Q: What does GGA-PBEsol give for Ga₂CO (P3m1) (ε = -1.5% along [112̄0], all other strain components zero)?
A: The density of states within about 0.2 eV of the Fermi level is 0.121 states/eV per atom, the energy relative to the unstrained cell is 2.258 meV/atom and the uniaxial stress, positive in tension is -3.842 GPa.

Task: estimate the rev-vdW-DF2 result for ordered Cd₀.₅Zn₀.₅O (P4/mmm) (under 6 GPa pressure).
Answer: density of states within about 0.2 eV of the Fermi level 0.075 states/eV per atom

Q: What does rigid-ion Morse (force field) give for Ruddlesden-Popper Ba2SnO4 (I4/mmm) (+3% biaxial strain in the (001) plane, other dimensions held)?
A: The energy relative to the unstrained cell is 20.45 meV/atom and the mean in-plane stress, positive in tension is 6.117 GPa.

Q: What does GGA-PBEsol give for a nanosheet of Ti₂GeO₂?
A: The mean distance to the nearest neighbour is 1.975 Å, the height between the outermost atoms is 6.257 Å, the lattice constant a is 3.076 Å and the mean distance from the Ti site to its 2 nearest neighbours is 1.798 Å.